Computed values

compound	space group	case	method	E_vac − E_VBM [eV]
In2Ga2AlP5	No. 44	(010) face, 7.9 Å thick film	DFT-LDA	5.4